First-principles data

| compound | case | functional | Hirshfeld charge on the Mo in the first reactant [e] | H-N distance (reacting bond in the second reactant) [Å] | H-N Mayer bond order (reacting bond in the second reactant) |
|---|---|---|---|---|---|
| addition reaction MoO2(acac)2 + NH3 → Mo(NH2O)(acac)2(OH) in the gas phase | acac: acetylacetonate | ωB97X-D3(BJ) | 0.93 | 1.01 | 1.00 |